C (carbon), two-dimensional structure, +1.6% biaxial strain in its plane | GGA-PBE (remark: doubtful) | vacuum work function: 4.4 eV
Mo2 Nb1 Se8 Ta1, two-dimensional structure | LDA | vacuum work function: 5.7 eV
Hf1 S2 Se2 V1, two-dimensional structure | LDA | vacuum work function: 5.8 eV
GeSe2 (germanium(IV) selenide), two-dimensional structure | AM05 | vacuum work function: 5.5 eV